We ran r2SCAN meta-GGA on Ni substituting for Si at the (110) twin boundary in MnP-type NiSi (1.47 solute atoms per nm²) and found that its minimum Ni-Si internuclear distance is 2.27 angstrom, its minimum Ni–Ni separation is 2.44 angstrom, its Q_Bader of solute Ni is -0.22 e and its change in grain boundary normal expansion with respect to the clean boundary is -0.06 angstrom.